DFT results

When Ga2Al4P3As3 in Pmm2, #25 is calculated with TASK (remark: doubtful), the electron effective mass is 0.36 electron masses.
When TiIrBi in F-43m is calculated with PBEsol (remark: doubtful), the static dielectric constant is 30.3.
We ran MACE-MPA-0 (machine-learned potential) on the Co-Ag compound CoAg7 in I4/mmm, #139 (with the lattice vectors of CoPd7) (remark: without LO-TO splitting) and found that its highest zone-center phonon is 232 cm⁻¹.
When Rb2NaLiSe2 in P-4m2 is calculated with r2SCAN, the volume is 29.0 Å³ per atom.
We ran r2SCAN+rVV10 on PbSnTe2 in R3m (+2.4% uniaxial strain along [1-100]) and found that its energy relative to the unstrained cell is 2.335 meV/atom and its uniaxial stress, positive in tension is 0.920 GPa.
When MgGeN2 in R-3m, #166 is calculated with PET-MAD-S 1.6 (machine-learned potential) (remark: doubtful: the cell is unstable against strain in DFT), the shear modulus (Hill average) is 26.55 GPa, the Young's modulus (Hill average) is 72.43 GPa, the elastic constant C11 is 138.3 GPa, the elastic constant C12 is 39.85 GPa, the elastic constant C13 is 33.10 GPa and the elastic constant C33 is 378.3 GPa.
We ran PBEsol on Pb4SnSe2Te3 in R3m, #160 and found that its bulk modulus is 49 GPa.
When the rubidium sodium rhodium bromide Rb2NaRhBr6 in P-3m1, #164 is calculated with r2SCAN, the static dielectric constant is 6.4.
We ran r2SCAN on the tantalum niobium vanadium nitride Ta2Nb3VN6 in P-6m2, #187 and found that its volume is 10.3 Å³ per atom.
When Ag5Al in P4/mmm (at 3 GPa) is calculated with WC, the density of states within about 0.2 eV of the Fermi level is 0.288 states/eV per atom.
When Ba2Al7Si in P-4m2 is calculated with r2SCAN, the volume is 23.3 Å³ per atom.
We ran HSE12s+SOC on NiBiIn4 in P4/mmm and found that its computed band gap is 0.00 eV.
When the Gd-Mn-Co compound GdMnCo4 in F-43m, #216 is calculated with PBEsol+DMFT (remark: not the ground state), the largest lasting moment of a d shell in the paramagnet is 3.809 μB and the largest instantaneous moment of a d shell is 3.916 μB.
When ordered Hf0.5Ti0.5N in I4_1/amd, #141 is calculated with HSE06, the computed band gap is 0.00 eV.
We ran SOGGA on the cobalt palladium silicide CoPdSi in F-43m, #216 (with the lattice vectors of IrPdSi) and found that its magnetic moment is 0.01 μB per atom.
When the sodium magnesium aluminum sulfide NaMg2AlS4 in I-42m, #121 is calculated with HSE06, the computed smallest direct gap is 4.531 eV.